* isolated Mo adatom on 2 ML of pseudomorphic Pd on Cu(100): RPBE (remark: not checked against measurements; it may sink or react before it hops; the adatom is partly embedded, or the surface buckles under it; probably depends on the cell's size; functionals disagree on its spin; the added element's arrangement is assumed) barrier for exchange with a surface atom 0.215 eV